{"formula": "MnCsBO3", "sg": "P213", "xc": "PBE+U", "net magnetic moment μ [μB/atom]": 0.00}
{"formula": "D03 AlFe3", "experimental value": "saturation moment per atom 1.3 μB", "xc": "LDA", "net magnetic moment μ [μB/atom]": 1.47}
{"formula": "lanthanum nickel oxide (La2NiO4)", "sg": "Fmmm", "xc": "LDA", "net magnetic moment μ [μB/atom]": 0.00}
{"formula": "titanium chromium aluminum nitride (Ti2Cr2AlN3)", "sg": "P63mc", "case": "-1.5% isotropic strain within the (0001) plane", "xc": "optB88-vdW", "remark": "doubtful: a reported test of magnetic order or of stability may not show what is said of it", "net magnetic moment μ [μB/atom]": 0.45}
{"formula": "molybdenum vanadium selenide (MoV3Se8)", "sg": "C2/m", "case": "-2.4% biaxial strain in (001), no Poisson relaxation", "xc": "PBEsol", "net magnetic moment μ [μB/atom]": 0.24}
{"formula": "cadmium rhenium oxide (Cd2Re2O7)", "sg": "Fd-3m", "xc": "PBE", "net magnetic moment μ [μB/atom]": 0.11}
{"formula": "manganese selenide (MnSe)", "sg": "P63/mmc", "case": "+3.6% isotropic strain within the (11-20) plane", "xc": "rSCAN", "remark": "not the ground state", "net magnetic moment μ [μB/atom]": 2.37}
{"formula": "intermetallic CoCu", "sg": "P3m1", "case": "-1% isotropic strain within the (0001) plane", "xc": "PBE", "net magnetic moment μ [μB/atom]": 0.80}